Lu2Se3 (01-12) surface (R-3c) by r2SCAN → E_ads(S) from r2SCAN 0.45 eV
Cu2SnSb2 (0001) surface (P63/mmc), slab: large by r2SCAN → E_ads(S) from r2SCAN 0.32 eV